We ran r2SCAN ΔSCF on r2SCAN+rVV10 geometries on a surface Zn atom (bonded to 3 O, and to C and Zn of the adsorbate; 1.2 Å below the adsorbate-free surface's top heavy atom) beside intact adsorbed ZnEt2 on hydroxylated wurtzite ZnO(0001) (5.6 bridging OH/nm²) (surface concentration Γ = 0.92 nm⁻²) (remark: its lab check passed, but had no case like this; the slab has an unscreened polarization field; at best metastable, as a reacted form is lower; a bond of the surface opens) and found that its final-state (screening) contribution to the Zn 2p3/2 binding energy shift from the substrate line is -0.11 eV.